Calculated properties

## TiPdAu in I4mm, -1.5% biaxial strain in the (110) plane
HSEsol results
calculated energy band gap: 0.00 eV

## Cs4KRb3Te4 in P-43m
HSE results
calculated energy band gap: 2.57 eV